First-principles data

Task: estimate the LDA result for the (110) surface of MoRu3Al2 (P4/mmm) (4.2 Å film) (remark: doubtful: it includes the strain energy of another functional's geometry).
Answer: E_surf 2.89 J m⁻²

Q: What does r2SCAN give for a (101̄0)-oriented surface of hexagonal Y₃FeAl₃Sn₂ intermetallic (No. 189) (film 12.4 angstroms in thickness)?
A: The E_surf is 1.15 J m⁻².